## AuB₄ in R3̄m, #166
r2SCAN meta-GGA results
density: 9.072 g cm⁻³
average nearest-neighbor distance ⟨dNN⟩: 1.841 angstrom
lattice parameter a: 2.929 angstrom
unit cell dimension c: 17.75 angstrom
mean bond length between the Au site and its 8 nearest neighbours: 2.438 angstrom

## V₂NbFe in Fm3̄m, #225
r2SCAN meta-GGA results
density: 7.801 g cm⁻³
average nearest-neighbor distance ⟨dNN⟩: 2.588 angstrom
lattice parameter a: 5.976 angstrom
mean bond length between the Nb site and its 8 nearest neighbours: 2.588 angstrom

## TaHfInC in P6̄m2, #187
r2SCAN meta-GGA results
density: 12.34 g cm⁻³
average nearest-neighbor distance ⟨dNN⟩: 2.431 angstrom
lattice parameter a: 3.202 angstrom
unit cell dimension c: 14.74 angstrom
mean bond length between the Hf site and its 3 nearest neighbours: 2.246 angstrom

## Mo₅PtAl₂ in P4̄m2, #115
r2SCAN meta-GGA results
density: 9.928 g cm⁻³
average nearest-neighbor distance ⟨dNN⟩: 2.535 angstrom
lattice parameter a: 4.883 angstrom
unit cell dimension c: 5.112 angstrom
mean bond length between the Pt site and its 14 nearest neighbours: 2.883 angstrom

## Hf2TaVC4 in Cmmm
r2SCAN meta-GGA results
density: 11.72 g cm⁻³
average nearest-neighbor distance ⟨dNN⟩: 2.229 angstrom
lattice parameter a: 6.347 angstrom
b lattice parameter: 8.938 angstrom
unit cell dimension c: 3.181 angstrom
mean bond length between the V site and its 6 nearest neighbours: 2.225 angstrom

## CaYCu2Ga4 in Amm2
r2SCAN meta-GGA results
density: 6.265 g cm⁻³
average nearest-neighbor distance ⟨dNN⟩: 2.651 angstrom
lattice parameter a: 6.555 angstrom
b lattice parameter: 4.281 angstrom
unit cell dimension c: 10.11 angstrom
average distance from the Cu site to its first coordination shell: 2.803 angstrom

## Bi₂OTe₂ in C2/m, #12
r2SCAN+D3(BJ) results
density: 7.825 g cm⁻³
average nearest-neighbor distance ⟨dNN⟩: 2.600 angstrom
lattice parameter a: 12.19 angstrom
b lattice parameter: 4.332 angstrom
unit cell dimension c: 11.41 angstrom
angle between the a and c axes of the conventional cell: 103.8 degrees

## CsAuBr₂ in C2/m, #12
DFT (PBEsol) results
density: 3.752 g cm⁻³
average nearest-neighbor distance ⟨dNN⟩: 2.689 angstrom
average nearest-neighbor distance around Cs (CN = 6): 3.617 angstrom

## face-centered cubic palladium
r2SCAN meta-GGA results
density: 11.84 g cm⁻³
average nearest-neighbor distance ⟨dNN⟩: 2.764 angstrom
lattice parameter a: 3.908 angstrom
average nearest-neighbor distance around Pd (CN = 12): 2.764 angstrom
experimental value: density 12 g/cm³ (at STP), a = 3.89 Å (fcc)

## InGaS₂ in R3m, #160
r2SCAN+D3(BJ) results
density: 4.325 g cm⁻³
average nearest-neighbor distance ⟨dNN⟩: 2.428 angstrom
lattice parameter a: 3.719 angstrom
unit cell dimension c: 47.82 angstrom
mean bond length between the S site and its 3 nearest neighbours: 2.428 angstrom

## AuInAg₂ in P4mm, #99
r2SCAN meta-GGA results
density: 11.63 g cm⁻³
average nearest-neighbor distance ⟨dNN⟩: 2.867 angstrom
lattice parameter a: 3.601 angstrom
unit cell dimension c: 5.810 angstrom
average distance from the Ag site to its first coordination shell: 3.057 angstrom

## BaAl₂Se₄ in Cccm, #66
r2SCAN meta-GGA results
density: 4.112 g cm⁻³
average nearest-neighbor distance ⟨dNN⟩: 2.535 angstrom
lattice parameter a: 6.213 angstrom
b lattice parameter: 11.46 angstrom
unit cell dimension c: 11.50 angstrom
average nearest-neighbor distance around Al (CN = 4): 2.402 angstrom
experimental value: BaAl2Se4 (P4/nnc): density 4.18 g/cm³ (directly measured density)